Within DFT-PBE, marcasite FeS2 (space group Pnnm) (-0.8% uniaxial strain along [001]) is found to have a calculated energy gap of 0.8 eV.
Within SevenNet-l3i5 (machine-learned potential), Ga<sub>8</sub>P<sub>7</sub>As (space group No. 146) is found to have a volume per atom of 19 A^3/atom.